formula, space group, case, functional, remark, result, lab value
InCuS2, Pnma, "(100) face, 12.8 Å film", PBEsol+D3, -, electron affinity (EA) 4.87 eV, "InCuS2 (chalcopyrite, I-42d): electron affinity 4.04 eV"
PdAsO4, I4_1md, "(110) face, 6.9 Å film", DFT (PBEsol), -, surface formation energy 0.43 J/m^2, -
CuScSe2, P3m1, "I incorporated on the Se sublattice (I_Se) (3-fold site), 1 in 18", DFT (PBEsol), -, calculated largest energy gap near the Fermi level 0.709 eV; calculated electronic gap between occupied and empty levels 0.000 eV, -
WBaO4, C2/c, "Ni incorporated on the W sublattice (Ni_W), 1 in 4", hybrid DFT (HSE06), -, calculated largest energy gap near the Fermi level 1.777 eV; calculated electronic gap between occupied and empty levels 1.777 eV; total spin magnetic moment of the cell 4 μB; maximum spin magnetic moment on a single atom 1.214 μB, -
Sc10SbAs7Se2, Pm, -, PET-OMAD-S (machine-learned potential), -, incompressibility 84 GPa, -
RaTe, Fm-3m, -, DFT (r2SCAN), -, longitudinal sound speed in the polycrystalline material 2.864 km s⁻¹; aggregate shear-wave velocity V_S 1.628 km s⁻¹; Debye temperature Θ_D from the average sound velocity 148.3 K, -
FeNi, I4_1/amd, "(101) face, 12.5 Å film", DFT (PBEsol), -, workfunction 4.59 eV, -
Li2Ba2SbBi, P-6m2, -, PET-OMat-S (machine-learned potential), without LO-TO splitting, highest Γ-point phonon frequency 311 cm-1, -
Ti2ZrH4, Fd-3m, "W incorporated on the Ti sublattice (W_Ti), 1 in 16", r2SCAN+SOC, -, calculated electronic gap between occupied and empty levels 0.000 eV, -
ThCr2Si2-type Ir2GdSi2, -, -, v2-sregTM, not the ground state, net magnetization 1.42 μ_B/atom, -
omega-Ti, -, "La substitutional (La_Ti) (14-fold site), 5.56% La", DFT (PBEsol), -, DOS within ~0.4 eV of E_F 1.251 states/eV per atom, -
GaBP2, Pmc2_1, "neutral B-on-Ga antisite (B_Ga), 32-atom cell, from the pure elements", DFT (PBEsol), -, E_f 0.39 eV, -